{"formula": "Mg substituting for Cu at the Σ5 (310)[001] symmetric tilt grain boundary in θ-CuAl2", "case": "areal solute density 1.1 atoms/nm²", "xc": "GGA-PBEsol", "remark": "not checked against measurements; may include another fault beside the boundary", "segregation energy from the same sort of site in bulk CuAl2 (negative if bound) (most stable site) [eV]": -0.16}